According to r²SCAN+rVV10, a free-standing (111) slab of polar orthorhombic (Pca21) ZrO2 with 5 cation layers (c-axis polarization, 1 HCl added to each side of the slab, in-plane cell area 46 Å²) (remark: not checked against measurements; it may have no barrier to the lower form; only metastable) has a cation layer 1–2 spacing change vs. bulk (layer 1 at the positive polar face) of 1.7 %, a cation layer 2–3 spacing change vs. bulk (layer 1 at the positive polar face) of 1.0 %, a cation layer 3–4 spacing change vs. bulk (layer 1 at the positive polar face) of 1.0 % and a cation layer 4–5 spacing change vs. bulk (layer 1 at the positive polar face) of 0.4 %. At the r²SCAN+rVV10 level, a free-standing (100) film of 16 cation layers cut from tetragonal (P42/nmc) Hf0.5Zr0.5O2 (indexed on a 3.6 × 3.6 × 5.2 Å cell, Hf and Zr in alternate planes, bare) (remark: this method missed its lab check) shows a cation layer 1–2 spacing change vs. bulk (layer 1 at surface, avg. of both sides) of -33.0 %, a cation layer 2–3 spacing change vs. bulk (layer 1 at surface, avg. of both sides) of 33.3 %, a cation layer 3–4 spacing change vs. bulk (layer 1 at surface, avg. of both sides) of -18.8 %, a cation layer 4–5 spacing change vs. bulk (layer 1 at surface, avg. of both sides) of 15.3 %, a cation layer 5–6 spacing change vs. bulk (layer 1 at surface, avg. of both sides) of -9.0 % and a cation layer 6–7 spacing change vs. bulk (layer 1 at surface, avg. of both sides) of 6.7 %.